crystal  space group  system  experimental value  theory  result
AlGe$_6$O$_{16}$V  Pmmm, no. 47  -  -  r²SCAN+rVV10  decomposition energy (negative if stable) 18 meV per atom
thallium(I) tetrafluoroborate (TlBF$_4$)  Pnma, no. 62  -  -  HSE06  computed band gap 6.77 eV
GaNiSc$_3$  C2/m, no. 12  H at an interstitial site (H$_{i}$)  -  r2SCAN  binding energy for single-H insertion 1.03 eV; partial atomic volume of a single added H atom 1.5 Å^3; H-induced change in net cell magnetic moment (one atom added) -0.91 μ_B
defect chalcopyrite zinc gallium selenide  -  (102)-oriented surface  -  band alignment in G0W0 (on r²SCAN's bands)  ionization energy (G0W0) 7.17 eV; electron affinity from one-shot GW 4.22 eV
lead metagermanate (PbGeO$_3$)  R$\bar{3}$, no. 148  start: r²SCAN  PbGeO3 (phase not stated): optical gap = 3.94 eV (powder, nanostructure, flower-like microstructures of nanorods 100-300 nm wide, optical absorption edge)  GW (G0W0 from r²SCAN)  computed band gap 4.73 eV
orthorhombic BiBO  -  -  -  r2SCAN  self-trapping energy for holes 0.55 eV; hole polaron level depth (ε$_{pol}$ − E$_{VBM}$) 2.07 eV
CsCl-type CdY  -  (100)-oriented surface  -  PBE  γ$_{surf}$ 1.10 J/m²
Ba$_2$I$_2$Ir  R$\bar{3}$m, no. 166  -  -  vdW-DF3-opt2  mean atomic volume 41.8 Å³ per atom
KNiSn3  I4mm  -  -  r²SCAN+rVV10  ρ 6.14 g/cm³; decomposition energy (negative if stable) 61 meV per atom; E$_{coh}$ per atom 3.44 eV atom⁻¹; electronic density of states at the Fermi level N(E$_F$) 0.44 per eV per atom
Li$_3$O$_5$Tc  P2$_1$/m, no. 11  -  -  HSE06  computed minimum direct energy gap 2.96 eV
AuBa$_2$Pd  P2$_1$/m, no. 11  (001)-oriented surface  -  r2SCAN  WF 1.91 eV
Ba3NiPd  R3m  -  -  r²SCAN+rVV10  mean atomic volume 40.0 Å³ per atom